Calculated properties

When IrFe3N (Pm-3m, No. 221) is calculated with DFT (PBEsol), the DOS within ~0.2 eV of EF is 1.048 states/eV per atom, the spin polarization near the Fermi level is -16.22 % and the maximum site-projected spin moment is 2.183 μ_B. When SnTeS4 (P-1, No. 2) ((100) in-plane biaxial strain of -0.5%) is calculated with r²SCAN+D3(BJ), the average electron effective mass is 0.64 mₑ. When RbKCu2H4 (F-43m) is calculated with DFT (PBEsol), the average electron effective mass is 0.23 mₑ. When BaCrS2 (P4/nmm) (+3% biaxial strain in the (001) plane) is calculated with r2SCAN meta-GGA, the magnetic moment is 1.0 μB per atom. We ran r2SCAN meta-GGA on CoTaSc2 (Imm2, No. 44) ((010) in-plane biaxial strain of +2%) and found that its longest Co–neighbour distance in the first coordination sphere is 2.867 Å and its strain along the (010) plane normal is -0.969 %. We ran optPBE-vdW on CoV8 (I4/mmm, No. 139) and found that its DOS within ~0.2 eV of EF is 1.161 states/eV per atom. When PtSe2 (P21/c, No. 14) is calculated with HSE12, the calculated minimum direct band gap is 2.281 eV. We ran SevenNet-0+D3(BJ) (machine-learned potential) on Sr3Al3Ge2TaO14 (P321, No. 150) and found that its bulk elastic modulus is 96 GPa. When CeCo2Al3 (P6/mmm) is calculated with DFT-LDA, the DOS within ~0.2 eV of EF is 1.358 states/eV per atom and the maximum site-projected spin moment is 0.000 μ_B. When Al3Cu4PtNi2 (P3m1, No. 156) is calculated with r2SCAN meta-GGA, the DOS within ~0.2 eV of EF is 0.381 states/eV per atom. We ran optB88-vdW on Rb2O (Pnma, No. 62) and found that its calculated E_gap is 1.9 eV. We ran evGW@r²SCAN on In3GaAl2Sb6 (C222) and found that its calculated E_gap is 1.0 eV. When Cu2In2Sr3O5Se2 (I4/mmm, No. 139) is calculated with r2SCAN meta-GGA, the ΔEf is -1.9 eV/atom. We ran r2SCAN meta-GGA on PtRu2W (Amm2, No. 38) ((001) in-plane biaxial strain of -2%) and found that its volume is 14 Å³ per atom. We ran r2SCAN meta-GGA on SnAu2Mn (Fm-3m, No. 225) and found that its magnetic moment is 1.1 μB per atom. When MoCl6 (P-31m, No. 162) (pressurized to 2 GPa) is calculated with TASK (remark: doubtful), the reciprocal of the direction-averaged inverse hole effective mass is 1.748 mₑ. We ran HSE06 hybrid DFT on MoTa5 (Cmmm, No. 65) (pressurized to 16 GPa) and found that its DOS within ~0.2 eV of EF is 0.795 states/eV per atom. We ran mBJ on Ruddlesden-Popper Ba2SnO4 (I4/mmm) (+1.5% shear strain between [110] and [001]) and found that its calculated E_gap is 4.1 eV. When anti-CdI2-type Ti2O (+0.5% [0001] uniaxial strain) is calculated with DFT (PBEsol), the DOS within ~0.2 eV of EF is 0.366 states/eV per atom, the Fermi-surface average of vF is 3.707 10⁵ m/s, the strain energy is 0.255 meV atom⁻¹ and the uniaxial stress (tension positive) is 1.451 GPa. When C2N4O4Te3 (C2/c) is calculated with HSE06+D3, the volume is 19 Å³ per atom. We ran HSE06 hybrid DFT on GaGdO3 (Pm-3m, No. 221) (same cell size and shape as LaGaO3) (remark: doubtful: the result may have an error that comes from the set-up or the analysis) and found that its strong-absorption edge at α = 10 × 10⁴ cm⁻¹ is 5.831 eV, its reflectivity R(λ = 589 nm) is 11.50 %, its n(589 nm) is 2.026, its n(193 nm) is 2.210 and its extinction coefficient k at 193 nm is 0.346. When Rh4Cr3 (I4/mmm, No. 139) ((001) in-plane biaxial strain of -3%) is calculated with r2SCAN meta-GGA, the unit-cell edge length a is 2.559 Å, the unit-cell edge length c is 26.56 Å, the crystal density is 10.84 g/cm^3, the average nearest-neighbor distance is 2.550 Å, the distance from rhodium to the closest atom in its first coordination shell is 2.550 Å and the longest Rh–neighbour distance in the first coordination sphere is 2.788 Å. We ran HSE06 hybrid DFT on lithium niobate-type TiMgO3 (+2% (0001) biaxial strain, out-of-plane dimension fixed) and found that its calculated E_gap is 5.1 eV. In the lab, unstrained TiMgO3 (R-3) shows a band gap of 3.7 eV (298 K). We ran r2SCAN meta-GGA on Sc2AgLiSe4 (I-4, No. 82) and found that its calculated minimum direct band gap is 2.552 eV.